DFT results

When (2,4-dimethylpentadienyl)(ethylcyclopentadienyl)ruthenium adsorbed on a full inhibitor layer of (dimethylamino)trimethylsilane (bound by SiMe3(NMe2) + H* → SiC3H9* + C2H7N; 2.8 per nm²) on amorphous SiO<sub>2</sub> with 4.1 OH/nm² (supercell area of 1.45 nm²) is calculated with transition-state theory on optB88-vdW//r2SCAN+rVV10 (remark: not checked against measurements; one patch of a glass that a learned potential made; the slab has a lower form; with estimated vibrations), the log10(k<sub>des</sub>/s⁻¹) for molecular desorption at 150 °C is 10.8 and the log10(k<sub>des</sub>/s⁻¹) for molecular desorption at 250 °C is 12.4.

We ran HSE06 on r2SCAN geometries on an O atom (bonded to 2 In, 1 Ga and 1 Zn at 1.86 to 2.40 Å) in InGaZnO<sub>4</sub> (amorphous) (defect-free, melt-quenched sample 5) (remark: such values missed their lab check; a learned potential made the glass; the sign means little, as η is near 1) and found that its electric quadrupole coupling constant C_Q of the O-17 nucleus is -1.92 MHz.

When the band of the O-H stretch of OH bonded to two Hf (one mode per cell) at the reacting site after the step O-H* + SiMe3(NMe2) → O-SiMe3* + HNMe2 on hydroxylated monoclinic HfO2(-111), with 2.3 terminal OH and 2.3 bridging OH per nm² (1.3 nm² cell) is calculated with r2SCAN+rVV10 (remark: the product may have lower forms), the average length of the bonds undergoing the stretching vibration is 0.965 angstrom and the interatomic force constant along the bond axis, from the Cartesian Hessian is 47.8 eV/Å².

We ran transition-state theory on r2SCAN+rVV10 on tricarbonyl(trimethylenemethane)ruthenium adsorbed on a full inhibitor layer of 1-hexyne (bound by BuCCH → C6H9* + ½ H2; 6.3 per nm²), less one molecule per cell, on clean Ru(0001) (1.57 nm² surface unit cell, gas-phase pressure of 10 Pa) (remark: not checked against measurements; with estimated vibrations) and found that its log10(θ) at adsorption-desorption equilibrium for the intact molecule, 250 °C, reactions ignored is -10.3.

When the reaction Mo(CO)6 → Mo(CO)5* + CO* at a full inhibitor layer of butanethiol (bound by BuSH → C4H9S* + ½ H2; 5.9 per nm²), less one molecule per cell, on bare Mo(110) (1.54 nm² cell, gas at 10 Pa) is calculated with transition-state theory on optB88-vdW//r2SCAN+rVV10 (remark: not checked against measurements; a higher saddle may lie on the way; from a constrained structure, not a true saddle; the inhibitors move aside, over an unknown barrier; with estimated vibrations), the base-10 logarithm of the reverse rate coefficient in s⁻¹ at 250 °C is 11.4 and the log10(r<sub>fwd</sub> / s⁻¹) per site at 250 °C, reverse reaction neglected is 4.2.

We ran RPBE on Ge<sub>2</sub>H<sub>6</sub> on an otherwise clean Cu(111) surface (coverage 1.14 per nm², reacted: split into Ge2H5 (on Cu) and H (on Cu), 1 Ge-H bond opened) (remark: the same calculation in r2SCAN+rVV10 missed its lab check; other products may be lower) and found that its reactive adsorption energy from the gas (negative if exothermic) is -0.32 eV.